{"compound": "isolated slab with 8 metal-atom layers built from bulk ferroelectric Pca21 HfO2 in the (101) orientation", "system": "polarization axis c, +3% applied biaxial strain, 1 OH⁻ bound to the positively poled surface and as many H⁺ to the negatively poled one per 39 Å² cell", "method": "PBEsol on r²SCAN+rVV10 geometries", "remark": "not checked against measurements; sensitive to the arrangement of H", "E_vac(P+ face) − E_vac(P− face) [eV]": 1.56}
{"compound": "isolated slab with 8 metal-atom layers built from bulk ferroelectric Pca21 Hf0.5Zr0.5O2 in the (101) orientation", "system": "polar axis c, Hf and Zr in alternate planes, with 1 × (O replaced by N on the positive face and H⁺ added on the negative face) per 37 Å² cell", "method": "PBEsol on r²SCAN+rVV10 geometries", "remark": "not checked against measurements; sensitive to the arrangement of H", "E_vac(P+ face) − E_vac(P− face) [eV]": 0.33}
{"compound": "isolated slab with 8 metal-atom layers built from bulk ferroelectric Pca21 ZrO2 in the (011) orientation", "system": "c-axis polarization, per 38 Å² cell: 1 extra NH2⁻ on the positive side, 1 extra H⁺ on the negative side", "method": "r²SCAN+rVV10", "remark": "not checked against measurements; sensitive to the arrangement of H", "E_vac(P+ face) − E_vac(P− face) [eV]": 0.84}
{"compound": "a free-standing (0001) film of 6 cation layers cut from wurtzite (P63mc) AlN", "system": "2×2 cell, with 4 × (OH⁻ added on the positive face and H⁺ added on the negative face) per 33 Å² cell", "method": "LDA on r²SCAN+rVV10 geometries", "remark": "not checked against measurements; unsure, as the film's gap is nearly or fully closed in r2SCAN+rVV10; sensitive to the arrangement of H", "E_vac(P+ face) − E_vac(P− face) [eV]": 2.08}
{"compound": "freestanding (0001)-oriented film of wurtzite GaN (P63mc, 4 cation layers thick)", "system": "2×2 cell (35 Å²), adsorbed ion pairs at 3 per cell, F⁻ on the positive face, H⁺ on the negative face", "method": "LDA on r²SCAN+rVV10 geometries", "remark": "not checked against measurements; sensitive to the arrangement of H", "E_vac(P+ face) − E_vac(P− face) [eV]": 3.31}